At the DFT-PBEsol level, TiTa3C2 (P3m1) shows a volume per atom of 13 A^3/atom.
According to SevenNet-0+D3(BJ) (machine-learned potential), LiScSn2O6 (#146) (remark: without LO-TO splitting) has a highest optical phonon frequency at Γ of 667 cm⁻¹.
According to PET-OMAD-S (machine-learned potential), CuSbN2 (#122) has a B_0 of 135 GPa.
According to hybrid DFT (HSE06), ordered In0.6Ga0.4P (#119) has a theoretical minimum vertical band gap of 1.666 eV.
At the DFT (r2SCAN) level, YSc3Al4Pb4 (Cm) shows a formation enthalpy of -0.3 eV per atom.
According to hybrid DFT (HSE06), Ti4Al3 (#191) (shear strain of +1.5% between the [1-100] and [0001] directions) has a theoretical energy band gap of 0.0 eV.
According to PBE0, Cs2Ba2BiSb (#115) has a theoretical energy band gap of 1.8 eV.
At the hybrid DFT (HSE06) level, Ca2AlNbO6 (#225) shows a Γ-point frequency of the computational cell's topmost phonon branch of 919.2 cm⁻¹.
At the DFT (r2SCAN) level, BaSr2Zn3O6 (#5) (under 4.5 GPa) shows a static dielectric constant ε_0 of 12.
According to DFT (r2SCAN), Al3PAsSb (#156) (+2.4% (11-20) biaxial strain) has an energy difference ΔE with respect to the unstrained lattice of 12.91 meV per atom and a ⟨σ_∥⟩ (tension positive) of 3.490 GPa.
According to hybrid DFT (HSE06), Sb2Ti4O11 (#12) has a theoretical energy band gap of 3.1 eV.
At the r²SCAN+D3(BJ)-ATM level, RbCdBiI6 (#149) (under 4.5 GPa) shows a mean clamped-ion dielectric constant of 4.972, a directionally averaged long-wavelength refractive index of 2.230 and an optical birefringence (extraordinary minus ordinary) of -0.111.